First-principles data

Within transition-state theory on r2SCAN+rVV10, the reaction Mo(cht)(CO)3 → Mo(cht)(CO)2* + CO* (Mo(cht)(CO)3 = tricarbonyl(cycloheptatriene)molybdenum) at a full inhibitor layer of aniline (bound by aniline → C6H6N* + ½ H2; 2.7 per nm²) on clean W(110) surface (1.48 nm² cell, gas at 10 Pa) (remark: not checked against measurements; from a constrained structure, not a true saddle; the product can fall back, so it assumes a further step that takes 1 s; with estimated vibrations) is found to have a log10 of the net turnover frequency in s⁻¹ at 150 °C, neglecting competing reactions of 4.1, a log10 of the net turnover frequency in s⁻¹ at 250 °C, neglecting competing reactions of 0.2 and a log10 of the net turnover frequency in s⁻¹ at 350 °C, neglecting competing reactions of -2.7.
The reaction MoOCl4 → MoOCl3* + Cl* on a-SiO$_{2}$ with 4.1 F/nm² (1.45 nm² cell, gas at 10 Pa) was studied in transition-state theory on HSE06-D3(BJ)//r2SCAN+rVV10 (remark: r2SCAN+rVV10 missed its lab check on sticking probabilities; one patch of a glass that a learned potential made; the slab has a lower form; with estimated vibrations), where its log10 of the net turnover frequency in s⁻¹ at 150 °C, neglecting competing reactions equals -25.3, its log10 of the net turnover frequency in s⁻¹ at 250 °C, neglecting competing reactions equals -20.7, its log10 of the net turnover frequency in s⁻¹ at 350 °C, neglecting competing reactions equals -17.5 and its log10 of the net turnover frequency in s⁻¹ at 450 °C, neglecting competing reactions equals -15.2.
Within transition-state theory on optB88-vdW//r2SCAN+rVV10, the reaction Ru(EtCp)2 → C14H17Ru* + H* (by C-H scission, on the surface's metal atoms; Ru(EtCp)2 = bis(ethylcyclopentadienyl)ruthenium) at a full inhibitor layer of pentanenitrile (bound by BuCN → C5H8N* + ½ H2; 2.8 per nm²), less one molecule per cell, on bare TiN(100) (1.78 nm² cell, gas at 10 Pa) (remark: not checked against measurements; assumes that the H is carried off; its electronic state is in doubt; no saddle was found; other bonds change too; the products lie above the transition state; with estimated vibrations) is found to have a log10 of the net turnover frequency in s⁻¹ at 150 °C, neglecting competing reactions of -3.5, a log10 of the net turnover frequency in s⁻¹ at 250 °C, neglecting competing reactions of -0.4 and a log10 of the net turnover frequency in s⁻¹ at 350 °C, neglecting competing reactions of 0.0.
The reaction AlH3(NMe3) → AlH3* + NMe3* (AlH3(NMe3) = trihydrido(trimethylamine)aluminium) at a full inhibitor layer of aniline (bound by aniline → C6H6N* + ½ H2; 5.4 per nm²) on clean Cu(111) surface (1.48 nm² cell, gas at 10 Pa) was studied in transition-state theory on optB88-vdW//r2SCAN+rVV10 (remark: not checked against measurements; a surface atom is drawn up, over an unknown barrier; an inhibitor lifts off the surface, over an unknown barrier; from a constrained structure, not a true saddle; includes a rearrangement of the surface; other bonds change too; the final products' energy is unknown; with estimated vibrations), where its log10 of the net turnover frequency in s⁻¹ at 150 °C, neglecting competing reactions equals -19.8, its log10 of the net turnover frequency in s⁻¹ at 250 °C, neglecting competing reactions equals -16.0 and its log10 of the net turnover frequency in s⁻¹ at 350 °C, neglecting competing reactions equals -13.4.
The reaction [C6H6N]* + MoCl5 → Cl* + [C6H6N]MoCl4* at a full inhibitor layer of aniline (bound by aniline → C6H6N* + ½ H2; 3.3 per nm²) on clean Ru(10-10) surface (0.92 nm² cell, gas at 10 Pa) was studied in transition-state theory on optB88-vdW//r2SCAN+rVV10 (remark: not checked against measurements; each molecule is taken to wait as the bound ion; its electronic state is in doubt; r2SCAN+rVV10's magnetism here may be an artefact; the adsorbed precursor is ionized, so this holds only at about one per cell; the product can fall back, so it assumes a further step that takes 1 s; with estimated vibrations), where its log10 of the net turnover frequency in s⁻¹ at 250 °C, neglecting competing reactions equals -4.2, its log10 of the net turnover frequency in s⁻¹ at 400 °C, neglecting competing reactions equals -4.0 and its log10 of the net turnover frequency in s⁻¹ at 550 °C, neglecting competing reactions equals -5.7.
The reaction Hf(NEtMe)4 → HfC12H32N4(H)* (in which the surface's O-H bond parts, with what it took from the surface in brackets; Hf(NEtMe)4 = tetrakis(ethylmethylamido)hafnium) at a full inhibitor layer of butanethiol (bound by BuSH + OH* → C4H9S* + H2O; 3.3 per nm²) on a-HfO$_{2}$ with a surface OH coverage of 6.7 per nm² (1.19 nm² cell, gas at 10 Pa) was studied in transition-state theory on rev-vdW-DF2//r2SCAN+rVV10 (remark: not checked against measurements; from a constrained structure, not a true saddle; one patch of a glass that a learned potential made; the product can fall back, so it assumes a further step that takes 1 s; the top may be a constrained point on the way into the layer; with estimated vibrations), where its log10 of the net turnover frequency in s⁻¹ at 250 °C, neglecting competing reactions equals -8.8 and its log10 of the net turnover frequency in s⁻¹ at 350 °C, neglecting competing reactions equals -10.3.